Formula  System  Functional  Remark  Thermochemical threshold energy at 0 K [eV]
gas-phase DEA reaction CFCl2Br + e⁻ → CFClBr⁻ + Cl  -  CCSD(T)//ωB97X-D3(BJ)  not checked against measurements  0.94
gas-phase dissociative electron attachment e⁻ + PMe2(SMe) → PMe(SMe)⁻ + CH3  -  ωB97M-V//ωB97X-D3(BJ)  not checked against measurements  1.84
H⁻ + CHClBr⁺ ion-pair channel of gas-phase CH2ClBr under electron impact  -  r2SCAN-D4//ωB97X-D3(BJ)  not checked against measurements  11.39
the gas-phase dissociative ionization e⁻ + CuS → Cu + S⁺ + 2 e⁻  -  ωB97M-V//ωB97X-D3(BJ)  not checked against measurements  13.34
Cl⁺ fragment ion production via e⁻ + SCl3 → SCl2 + Cl⁺ + 2e⁻ in the gas phase  -  r2SCAN-D4//ωB97X-D3(BJ)  not checked against measurements  14.20
reaction Sb(SiH3)(g) + e⁻ → Sb⁻(g) + SiH3⁺(g) + e⁻  -  ωB97M-V//ωB97X-D3(BJ)  not checked against measurements  9.16
gas-phase dissociative ionization e⁻ + ZnEt2(NCMe) → ZnEt(NCMe) + C2H5⁺ + 2 e⁻  NCMe: acetonitrile  B2GP-PLYP-D3(BJ)//ωB97X-D3(BJ)  not checked against measurements  10.96
gas-phase dissociative ionization e⁻ + BCl(OiPr) → BCl⁺ + OiPr + 2 e⁻  -  PBE0-D3(BJ)//ωB97X-D3(BJ)  not checked against measurements  14.08
reaction HfCl(OH)(g) + e⁻ → HfCl⁺(g) + OH(g) + 2e⁻  -  ωB97M-V//ωB97X-D3(BJ)  not checked against measurements; the spin-orbit correction may lower a closed shell slightly too much; spin-contaminated  12.75
the gas-phase dissociative ionization e⁻ + MoClBr2 → MoClBr⁺ + Br + 2 e⁻  -  r2SCAN-D4//ωB97X-D3(BJ)  not checked against measurements  11.85
gas-phase DEA reaction AsH2(NH2) + e⁻ → AsH(NH2)⁻ + H  -  PBE0-D3(BJ)//ωB97X-D3(BJ)  not checked against measurements  2.08
the gas-phase dissociative electron attachment e⁻ + SeH(OMe) → Se(OMe)⁻ + H  -  B2GP-PLYP-D3(BJ)//ωB97X-D3(BJ)  not checked against measurements  1.08